r2SCAN meta-GGA run on silicon carbodiimide nitride (Si2CN4) [Aea2, orthorhombic], Mn_i defect finished: distance from the Mn atom to its nearest neighbour, N (charge +2) = 2.16 Å, distance from the Mn atom to its nearest neighbour, N (charge +1) = 2.05 Å, distance from the Mn atom to its nearest neighbour, C (charge 0) = 2.03 Å, distance from the Mn atom to its nearest neighbour, C (charge -1) = 1.96 Å, distance from the Mn atom to its nearest neighbour, C (charge -2) = 1.94 Å